crystal  space group  case  method  remark  result  observed
I2O3Pb4  Pbam  -  r²SCAN+rVV10  -  magnetic moment 0.00 Bohr magnetons per atom  -
LuMg2O6Sb  R-3  -  DFT-r2SCAN  -  heat of formation -2.72 eV per atom  -
ZB AsGa  -  -  r²SCAN+rVV10  -  calculated Eg 1.03 eV  band gap 1.43 eV (zincblende)
GeRuSm  Pnma  -  DFT-r2SCAN  4f moments left out  magnetic moment 0.00 Bohr magnetons per atom  -
Al2IrNb3 (20-21) surface  P6/mmm  -  DFT-r2SCAN  -  WF 4.36 eV  -
SrZn11 (101) surface  I4_1/amd  -  DFT-r2SCAN  -  surface formation energy 1.13 J m-2  -
Be3Ni2Pd3  P4/mmm  neutral vacancy on the Ni sublattice  DFT-r2SCAN  -  M_tot(with vacancy) − M_tot(pristine) 0.00 μB  -
MgTe  Pm-3n  -  DFT-r2SCAN  -  mass per unit volume 3.02 g cm⁻³; energy relative to competing phases 113 meV per atom; cohesive energy (E_coh) 2.94 eV per atom  MgTe (phase not stated): cohesive energy 132 kcal/mol, or 2.86 eV per atom (four-coordinate structure); MgTe (wurtzite, P63mc): density 3.86 g/cm³ (calculated density)
half-Heusler LiZnAs  F-43m  -  G0W0 from r²SCAN (with r²SCAN's spin-orbit coupling added)  -  calculated direct QP gap (G₀W₀+SOC) 1.69 eV; calculated difference between the direct and fundamental band gaps (G0W0+SOC) 0.00 eV  -
Ac2GeMgO6  R-3  -  DFT-HSE06  -  calculated direct band gap 5.93 eV; calculated energy gap including spin-orbit interaction 5.79 eV; mass per unit volume 8.82 g cm⁻³; energy relative to competing phases -1 meV per atom  -
GaNiTa  Cmcm  -  DFT-r2SCAN  -  mass per unit volume 12.42 g cm⁻³; energy relative to competing phases 10 meV per atom; cohesive energy (E_coh) 5.54 eV per atom; Fermi-level density of states 0.58 per eV per atom  -
HfTl  Cmcm  -  DFT-PBEsol  -  heat of formation 0.10 eV per atom  -
Al3CuSc2  R-3m  -  DFT-r2SCAN  -  shear modulus 72 GPa; Young's modulus E 175 GPa  -
AgBi2Cl8Cu  P2/c  -  DFT-HSE06  -  calculated direct band gap 2.67 eV; calculated energy gap including spin-orbit interaction 1.73 eV  -
Nb2Ni4O9  Pbcn  -  r²SCAN+U  -  mass per unit volume 5.90 g cm⁻³; energy relative to competing phases 12 meV per atom  -
CoCuMg2Sb2  P-4m2  -  r²SCAN+rVV10  -  mass per unit volume 6.09 g cm⁻³; energy relative to competing phases 78 meV per atom; cohesive energy (E_coh) 3.29 eV per atom; Fermi-level density of states 0.40 per eV per atom  -
Al22Mg7O40  C2  -  DFT-HSE06  -  calculated Eg 6.41 eV  -
Cu2Nb2O2Rb3Te6Tl  P2_1  -  DFT-r2SCAN  -  calculated direct band gap 1.50 eV  -
Ti5Nb4Pt6B18  P-6m2  -  DFT-r2SCAN  -  heat of formation -0.75 eV per atom  -
Co3Fe2Mn  P-3m1  -  DFT-r2SCAN  -  current spin polarization (I_maj − I_min)/(I_maj + I_min) 97 %; lowest intraband plasma frequency over all polarization directions 4.16 eV; maximum plasma frequency over all directions 4.77 eV; ρ0λ 20.8 10⁻¹⁶ Ω m²; minimum ρλ over the transport axes 18.1 10⁻¹⁶ Ω m²; ρλ along the worst axis 22.6 10⁻¹⁶ Ω m²  -
AlIrSr  P4/nmm  -  r²SCAN+rVV10  -  shear modulus 35 GPa; Young's modulus E 84 GPa  -
Hf2O6Zr  Pca2_1  -  DFT-r2SCAN  -  volume per atom 11.2 Å³/atom  -
C2F5LaN4Sr3 (110) surface  Cm  -  DFT-r2SCAN  -  surface formation energy 0.74 J m-2  -
BaKO6ScW  P4_2/mmc  -  DFT-r2SCAN  -  magnetic moment 0.00 Bohr magnetons per atom  -